1. In4GaP2As3 in Imm2: PBE+D3(BJ) formation energy -0.21 eV per atom
2. Cu₂WS₂Se₂ in No. 35: PET-MAD-S 1.6+D3(BJ) (machine-learned potential) formation energy -0.46 eV per atom
3. In2Ga4ScAlO12 in P1: MACE-MPA-0 (machine-learned potential) (remark: doubtful: it relaxed to a cell whose proportions differ from the given one's by over 8%) formation energy -2.19 eV per atom
4. BiVC₂ in No. 186: DFT (LDA) (remark: doubtful: it includes the strain energy of another functional's geometry) formation energy 1.08 eV per atom
5. ZrO2 in Pca21: DFT-PBE (remark: doubtful: it includes the strain energy of another functional's geometry) formation energy -3.43 eV per atom; vs measured: ZrO2 (phase not stated): formation enthalpy -1100 kJ/mol (298 K)
6. Zr₃C in No. 182: SCAN (remark: doubtful: it includes the strain energy of another functional's geometry) formation energy -0.48 eV per atom
7. 4H-SnS₂, sheet, 1L: DFT (LDA) (remark: doubtful: it includes the strain energy of another functional's geometry) formation energy -0.48 eV per atom
8. rhombohedral perovskite BiAlO₃: DFT-r2SCAN (remark: doubtful: it includes the strain energy of another functional's geometry) formation energy -2.34 eV per atom
9. HfGeO₄ in No. 88: DFT (LDA) (remark: doubtful: it includes the strain energy of another functional's geometry) formation energy -2.98 eV per atom
10. InAuSb₂ in No. 160: DFT-PBE formation energy 0.04 eV per atom
11. AlIn7P3As2Sb3 in Pm: PET-OMAD-S (machine-learned potential) formation energy -0.15 eV per atom
12. ordered CdS₀.₈Se₀.₂ in No. 44: DFT-PBEsol formation energy -0.62 eV per atom
13. Zr2GeSi3N8 in Pm: DFT (LDA) (remark: doubtful: it includes the strain energy of another functional's geometry) formation energy -1.29 eV per atom
14. GaSc₂SbSeTe₅ in No. 6: DFT-r2SCAN (remark: doubtful: it includes the strain energy of another functional's geometry) formation energy -0.86 eV per atom
15. GaAlNAs in No. 160: PET-OMAD-S (machine-learned potential) formation energy -0.27 eV per atom
16. Ge2Si2C in R3m: PET-MAD-S 1.6 (machine-learned potential) formation energy 0.36 eV per atom
17. Sb₄SeS₃I₄ in No. 6: PET-MAD-S 1.6+D3(BJ) (machine-learned potential) formation energy -0.52 eV per atom
18. ordered BiSbS₁.₅Te₁.₅ in No. 8: DFT-PBEsol formation energy -0.21 eV per atom
19. Na₂Be₂O₃ in No. 14: DFT-r2SCAN formation energy -2.32 eV per atom
20. HfSiTe₄ in No. 36: PET-MAD-S 1.6 (machine-learned potential) (remark: doubtful: it includes the strain energy of another functional's geometry) formation energy -0.47 eV per atom
21. HfTiZr2O8 in C222: DFT-PBEsol formation energy -3.44 eV per atom
22. CsLaNF in R3m: RPBE formation energy -1.93 eV per atom
23. ordered SrHf₀.₅Zr₀.₅O₃ in No. 127: MACE-MPA-0 (machine-learned potential) formation energy -3.47 eV per atom
24. ordered Zr₀.₅Ti₀.₅Si in No. 31: DFT (LDA) formation energy -0.91 eV per atom